Calculations on the (10$\bar{1}$0) facet of ThS (thorium monosulfide) in P6$_{3}$/mmc, no. 194 with r²SCAN yield a surface energy γ of 1.1 J/m2.

Calculations on Po$_{2}$Te$_{3}$(20$\bar{1}$) in C2/m, no. 12 with r2SCAN+rVV10 yield a surface energy γ of 0.3 J/m2.

With r2SCAN+rVV10, we obtain for SnGe$_{4}$Se$_{5}$(10$\bar{1}$7) in R3m, no. 160 a surface energy γ of 0.4 J/m2.

With r²SCAN, we obtain for AgGeSbO$_{5}$(101) in Pna2$_{1}$, no. 33 (remark: may be polar) a surface energy γ of 1.1 J/m2.

With r²SCAN, we obtain for the (110) facet of SrTiO$_{3}$ (strontium titanate) in Ima2, no. 46 a surface energy γ of 1.4 J/m2.

Calculations on Ca$_{3}$Mg$_{6}$SnGeSi$_{3}$(11$\bar{2}$2) in P6$_{3}$, no. 173 with r²SCAN (remark: may be polar) yield a surface energy γ of 0.9 J/m2.

Calculations on AgTe(211) in Fm$\bar{3}$m, no. 225 with r2SCAN+rVV10 yield a surface energy γ of 0.5 J/m2.

With r²SCAN, we obtain for ScAlTeO$_{6}$(10$\bar{1}$3) in P$\bar{3}$1c, no. 163 (remark: may be polar) a surface energy γ of 1.6 J/m2.